DFT results

crystal & symmetry & system & method & remark & result \\
\hline
TiS3 & P21/m & Pd substituting for Ti, 1 in 8 & SOGGA & doubtful: it includes the strain energy of another functional's geometry & substitutional energy 4.43 eV \\
SrIrIn2 & - & (001) film, about 8 Å thick, with Ga for the outermost In & HSE & doubtful: this k-mesh is coarse for a metal & work function 3.63 eV \\
monoclinic Zn$_6$S$_3$Se$_2$Te & No. 8 & neutral Zn vacancy defect (Vac$_{Zn}$) (next to 1 S, 1 Se and 2 Te), 36-atom cell, from the pure elements & PET-MAD-S 1.6 (machine-learned potential) & - & formation energy 2.35 eV \\
tetragonal ZrMnPt$_2$(100) & No. 139 & 6.0 Å film & LDA & - & density of states within about 0.2 eV of the Fermi energy 1.005 states/eV per atom; near-E$_F$ spin polarization -19.46 %; largest local spin magnetic moment μ$_{spin}$ 4.261 Bohr magnetons \\
L12 VRh$_3$(111) & - & 8.7 Å film & MVS & - & density of states within about 0.2 eV of the Fermi energy 1.136 states/eV per atom \\
CoGaGe & Pnma & Fe substituting for Co, 1 in 8 & HSE & - & density of states within about 0.4 eV of the Fermi energy 0.339 states/eV per atom \\
trigonal BaTaSbO$_6$ & No. 149 & - & GGA-PBEsol & - & V/N 15.7 Å3/atom \\
CsRbY2Se4 & P-6m2 & (11-20) surface, 10.4 Å film & revTPSS & - & valence band maximum below the vacuum level 4.07 eV \\
hexagonal Sc$_6$FeSe$_2$(10$\bar{1}$0) & No. 189 & 19.0 Å film & HISS & - & calculated energy band gap 0.00 eV \\
triclinic InGa$_3$PSb$_3$ & No. 1 & As dopant on a Sb site (As$_{Sb}$) (next to 3 Ga and 1 In), 1 in 12 & HSE & doubtful: it includes the strain energy of another functional's geometry & substitutional energy -0.48 eV \\
cubic IrRhAl$_2$(110) & No. 225 & 10.5 Å film & sX-LDA & - & work function 5.17 eV \\
triclinic Ba$_2$Ag$_2$Se$_3$ & No. 2 & neutral Ag vacancy defect (Vac$_{Ag}$) (site 2 of 2), 28-atom cell, from the pure elements & optB88-vdW & doubtful: it includes the strain energy of another functional's geometry & formation energy 0.83 eV \\
KHgC2N2I & Cmcm & neutral I vacancy, 28-atom cell, from the pure elements & PET-OMat-S+D3(BJ) (machine-learned potential) & - & formation energy 1.48 eV \\
IrCu & - & (110) film, about 8 Å thick ({110} on the underlying tetragonal axes), with Ni for the outermost Cu & HSE & doubtful & work function 4.80 eV \\
Pd7Ni & Fm-3m & Co substituting for Ni, 1 in 4 & GGA-PBEsol & - & cell length a 7.677 Å; doped-site bond distance d$_{avg}$, averaged over the 12 nearest neighbours 2.708 Å; relative change in volume per atom 0.054 % \\
Sc5Ru4Rh & P4/mmm & (110) surface, 4.5 Å film & GGA-PBEsol & - & surface formation energy 1.93 J/m² \\
tetragonal La$_2$Ir$_4$CuP$_3$ & No. 115 & Sb dopant on a P site (Sb$_{P}$) (5-fold site), 1 in 9 & r²SCAN & - & substitutional energy 1.12 eV \\
rhombohedral Cu$_4$Al$_3$ & No. 160 & - & HISS & - & density of states within about 0.2 eV of the Fermi energy 0.187 states/eV per atom \\
CaYCuSTe2 & Cmcm & Bi substituting for Te, 1 in 12 & r²SCAN & - & cell length a 4.128 Å; b lattice parameter 14.03 Å; lattice constant c 10.46 Å; mean separation between the doped site and its nearest neighbour (NN) 2.712 Å; relative change in volume per atom 0.005 % \\
triclinic Ga$_2$Al$_2$NP$_3$ & No. 1 & neutral Ga-on-P antisite (Ga$_{P}$) (site 2 of 3), 32-atom cell & DD-r2SCANH & - & calculated maximum bandgap in the neighbourhood of the Fermi energy 0.577 eV; calculated E$_{gap}$ (HOMO-LUMO) 0.577 eV \\
rubidium hexaiodopalladate (Rb2PdI6) & I4/m, No. 87 & neutral vacant I site (Va_{I}) (5-fold site), 36-atom cell & MS2 & - & total spin moment m$_s$ of the cell 1 Bohr magnetons; largest local spin magnetic moment μ$_{spin}$ 0.377 Bohr magnetons \\
orthorhombic V$_5$Ir(100) & No. 65 & 8.5 Å film & vdW-DF2 & - & density of states within about 0.2 eV of the Fermi energy 1.036 states/eV per atom \\
tetragonal MgZn$_2$SSe$_2$(100) & No. 119 & 6.0 Å film & LDA & - & valence band maximum below the vacuum level 6.02 eV \\
rhombohedral In$_3$GaTe$_4$(11$\bar{2}$0) & No. 166 & 4.3 Å film & HISS & - & valence band maximum below the vacuum level 5.79 eV \\